wolfram (No. 223) / HISS / DOS near EF (about ±0.4 eV): 0.255 states/eV per atom
Hf₂ZrSnSe₇S (No. 8) / r2SCAN+rVV10 / density: 6.144 g/cm^3 / mean nearest-neighbour (NN) spacing: 2.637 Å / cell parameter a: 13.09 Å / b: 7.542 Å / lattice parameter c: 7.668 Å / conventional-cell β: 124.7 deg
SrCu₂AsSb (No. 129), (100) facet, slab thickness = 4.4 Å / r2SCAN+SOC (remark: doubtful: it includes the strain energy of another functional's geometry) / E_surf: 0.65 J/m^2
IrPdGe₂ (No. 31), neutral germanium-on-palladium antisite (Ge_Pd), 32 atoms/cell / PBEsol / DOS near EF (about ±0.4 eV): 0.284 states/eV per atom
Hf2S2SeTe (P1), neutral Li interstitial, 24-atom cell, from the pure elements / rVV10 (remark: doubtful: it relaxed to a cell whose proportions differ from the given one's by over 8%) / defect formation enthalpy ΔHf: -1.40 eV
Rb₂CuAgHfTe₄ (No. 21) / r2SCAN / atomic volume: 33.7 A^3/atom
manganese monoboride (No. 63) / WC / DOS near EF (about ±0.4 eV): 0.643 states/eV per atom / electron spin polarization in an energy window around EF: 24.26 % / maximum local spin moment: 1.636 Bohr magnetons
gadolinium orthotantalate (No. 13), germanium replacing tantalum (Ge_Ta), site fraction 1/4 / PBEsol / calculated widest band gap in the vicinity of the Fermi level: 3.134 eV / calculated energy gap between occupied and unoccupied states: 0.000 eV
Na₂TlPS₄ (No. 121), (100) facet, slab thickness = 14.1 Å / PBEsol / E_vac − E_VBM: 5.67 eV
CaPd₂Sb (No. 62), zirconium replacing calcium (Zr_Ca), site fraction 1/8 / r2SCAN / cell parameter a: 7.662 Å / b: 7.182 Å / lattice parameter c: 6.053 Å / average distance from the dopant site to its 11 nearest neighbors: 3.060 Å / ΔV/V (per-atom volumes): -1.141 %
Sc4SeS3 (Cmmm), Cl substituting for S (site 1 of 2), 1 in 12 / PET-MAD-S 1.6 (machine-learned potential) / substitutional energy: 1.84 eV
CsAcS2 (R-3m), (11-20) surface, 8.9 Å film / r2SCAN / E_vac − E_VBM: 4.24 eV
BaAgCuSeS (No. 12) / r2SCAN+SOC (remark: doubtful) / average electron effective mass: 0.51 m0
4H-zinc monosulfide, lead replacing zinc (Pb_Zn) (site 1 of 2), site fraction 1/16 / optB88-vdW (remark: doubtful: it includes the strain energy of another functional's geometry) / substitutional energy: 2.04 eV
TiRuP (No. 157), arsenic replacing phosphorus (As_P) (next to 6 Ru and 3 Ti), site fraction 1/9 / r2SCAN+D3(BJ)-ATM / DOS near EF (about ±0.4 eV): 0.598 states/eV per atom
Zr₂MoB₆ (No. 191), titanium replacing zirconium (Ti_Zr), site fraction 1/12 / MGGAC (remark: doubtful: the cells may be in different spin or electronic states, so their differences needn't come from the stated change) / total spin magnetic moment of the cell: 0.004 Bohr magnetons
Ca₂AgIn₅ (No. 139) / HSE06 / DOS near EF (about ±0.4 eV): 0.401 states/eV per atom
ZrPtSSe₃ (No. 6), neutral sulfur-on-platinum antisite (S_Pt), 24 atoms per supercell, pure elements as reference / r2SCAN+D3(BJ) / defect formation enthalpy ΔHf: 2.50 eV
FeCoPt₄Ni₂ (No. 139), (100) facet, slab thickness = 5.7 Å / PBEsol / net spin moment: 0.98 Bohr magnetons per atom
Au₂Cu₃InSn₆ (No. 8), neutral gold-on-copper antisite (Au_Cu) (next to 1 Cu, 1 In and 6 Sn), 36 atoms/cell / PBEsol / DOS near EF (about ±0.4 eV): 0.347 states/eV per atom
Au₄Si (No. 20), (110) facet, slab thickness = 14.0 Å / PBEsol / work function Φ: 5.07 eV
CaIn2Bi2 (P63/mmc), La substituting for Ca, 1 in 6 / mBEEF (remark: doubtful: it includes the strain energy of another functional's geometry) / substitutional energy: -0.13 eV
RuPt₄NiGe₄ (No. 38), neutral germanium vacancy (V_Ge) (next to 6 Pt and 1 Ru), 30 atoms per supercell, pure elements as reference / r2SCAN+SOC (remark: doubtful: it includes the strain energy of another functional's geometry) / defect formation enthalpy ΔHf: 2.44 eV
iron(II) diphosphate (No. 14), (010) facet, slab thickness = 9.8 Å / HSE06 / mean nearest-neighbour (NN) spacing: 1.613 Å / slab thickness between the outermost nuclei: 8.792 Å / separation of the closest pair of atoms: 1.494 Å
LiSr2AgO4 (P4/mmm), neutral O vacancy, 32-atom cell, from the pure elements / SevenNet-l3i5 (machine-learned potential) / defect formation enthalpy ΔHf: 1.55 eV
SrCa2Au3 (P4/mmm), (110) surface, 12.9 Å film / MS1 (remark: doubtful: it includes the strain energy of another functional's geometry) / E_surf: 0.63 J/m^2
Sn₆GeSi₅ (No. 6), aluminum replacing silicon (Al_Si) (site 3 of 5), site fraction 1/10 / SG4 (remark: doubtful: it includes the strain energy of another functional's geometry) / substitutional energy: 0.11 eV
CuAu-type NbIr, (101) facet, slab thickness = 9.1 Å / HSE06 (remark: doubtful: the cells may differ in a second way, such as a distortion that only some of them made, so their differences needn't come from the stated change) / DOS near EF (about ±0.2 eV): 0.659 states/eV per atom
Y₂Cu₄AlGe₃ (No. 115) / r2SCAN / DOS near EF (about ±0.4 eV): 0.306 states/eV per atom
YAgCu (No. 107), strontium replacing yttrium (Sr_Y), site fraction 1/9 / PBEsol / DOS near EF (about ±0.4 eV): 0.417 states/eV per atom
ScGaAl₂O₆ (No. 164) / GLLB-SC / calculated direct gap Eg,dir: 5.855 eV
Ag₄Cu (No. 129) / GAM (remark: doubtful: it includes the strain energy of another functional's geometry) / formation enthalpy: 0.10 eV per atom